DFT results

## clean Si(001)-2×1, strained by −3.0% in its plane, reaction Sb (adatom) + Si (top layer) → Sb (top layer) + Si (adatom) (incorporation of an adatom), simulation box cross-sectional area: 2.22 nm2
RPBE//r2SCAN+rVV10 results
remark: not checked against measurements
incorporation energy (negative if favourable): -0.25 eV

## 2×1-reconstructed clean Si(001) surface at −1.5% biaxial in-plane strain, reaction Ga (adatom) + Si (top layer) → Ga (top layer) + Si (adatom) (incorporation of an adatom), slab model with a 2.29 nm² lateral cell
RPBE//r2SCAN+rVV10 results
remark: not checked against measurements
incorporation energy (negative if favorable): 0.37 eV

## clean Si(001)-2×1, with its top layer of Ge, reaction Al (adatom) + Ge (top layer) → Al (top layer) + Ge (adatom) (incorporation of an adatom), 2.36 nm² cell
RPBE//r2SCAN+rVV10 results
remark: not checked against measurements; includes a rearrangement of the surface
incorporation energy (negative if favorable): -0.04 eV

## unpassivated clean GaN(10-10) surface, reaction Zn (adatom) + Ga (top layer) → Zn (top layer) + Ga (adatom) (incorporation of an adatom), slab model with a 1.32 nm² lateral cell
r2SCAN+rVV10 results
remark: not checked against measurements
incorporation energy (negative if favorable): -0.11 eV

## bare germanium (001) wafer surface, 2×1 reconstructed, reaction Al (adatom) + Ge (top layer) → Al (top layer) + Ge (adatom) (incorporation of an adatom), slab model with a 2.56 nm² lateral cell
rev-vdW-DF2//r2SCAN+rVV10 results
remark: not checked against measurements
incorporation energy (negative if favorable): -0.15 eV

## unpassivated clean AlAs(110) surface, reaction Si (adatom) + Al (top layer) → Si (top layer) + Al (adatom) (incorporation of an adatom), slab model with a 1.36 nm² lateral cell
RPBE//r2SCAN+rVV10 results
remark: not checked against measurements
incorporation energy (negative if favorable): -0.12 eV

## clean GaAs(110), reaction P (adatom) + As (top layer) → P (top layer) + As (adatom) (incorporation of an adatom), 1.35 nm² cell
RPBE//r2SCAN+rVV10 results
remark: not checked against measurements
incorporation energy (negative if favorable): -0.16 eV

## clean germanium-terminated silicon (001) surface, 2×1, reaction Si (adatom) + Ge (top layer) → Si (top layer) + Ge (adatom) (incorporation of an adatom), slab model with a 2.36 nm² lateral cell
r2SCAN+rVV10 results
remark: not checked against measurements
incorporation energy (negative if favorable): -0.28 eV

## 2×1-reconstructed clean Si(001) surface at +1.5% biaxial in-plane strain, reaction Sn (adatom) + Si (top layer) → Sn (top layer) + Si (adatom) (incorporation of an adatom), slab model with a 2.44 nm² lateral cell
rev-vdW-DF2//r2SCAN+rVV10 results
remark: not checked against measurements
incorporation energy (negative if favorable): 0.19 eV

## clean Si(001)-2×1, with its top layer of Ge, reaction Bi (adatom) + Ge (top layer) → Bi (top layer) + Ge (adatom) (incorporation of an adatom), 2.36 nm² cell
RPBE//r2SCAN+rVV10 results
remark: not checked against measurements
incorporation energy (negative if favourable): -0.28 eV

## unpassivated clean AlN(11-20) surface, reaction Be (adatom) + Al (top layer) → Be (top layer) + Al (adatom) (incorporation of an adatom), slab model with a 1.07 nm² lateral cell
RPBE//r2SCAN+rVV10 results
remark: not checked against measurements
incorporation energy (negative if favorable): -0.65 eV

## clean InN(10-10), reaction Ge (adatom) + In (top layer) → Ge (top layer) + In (adatom) (incorporation of an adatom), 1.61 nm² cell
rev-vdW-DF2//r2SCAN+rVV10 results
remark: not checked against measurements; includes a rearrangement of the surface
incorporation energy (negative if favorable): -1.11 eV